DFT results

DFT (r2SCAN) gives KTh2AsSe3 (Cc, no. 9) a volume of 26.6 Å^3/atom.

DFT (r2SCAN) gives B6P (R-3m, no. 166) a magnetization M of 0.00 μ_B/atom.

r²SCAN+U gives CoFe3Al2O8 (P2221, no. 17) a crystal density of 4.82 g/cc and an energy above the lowest-energy combination of other phases of 24 meV/atom.

DFT (r2SCAN) predicts that FeRh2 (I4/mmm) has a crystal density of 10.52 g/cc, a cohesive energy of 5.27 eV atom⁻¹ and a density of states at the Fermi level of 0.561 per eV per atom.

DFT (r2SCAN) predicts that OsIrZn2 (P63/mmc) has a maximum local magnetic moment of 0.68 μ_B, a μ_0M_s of 0.00 T, a magnitude of the spin polarisation P at the Fermi energy of 0.0 % and an energetic preference for ferromagnetism over the lowest-lying alternative ordering of -12 meV per magnetic atom.

r²SCAN+rVV10 gives Tl2Cd3(CN2)4 (C2/m, no. 12) a crystal density of 5.79 g/cc, an energy above the lowest-energy combination of other phases of 29 meV/atom and a cohesive energy of 4.59 eV atom⁻¹.

DFT (r2SCAN) gives NiCo2VS4 (P-42m, no. 111) (remark: the magnetic order is undecided) a magnetization M of 0.62 μ_B/atom.

hybrid DFT (HSE06) gives Lu2CI2 (R-3m, no. 166) a calculated Eg^dir of 1.76 eV.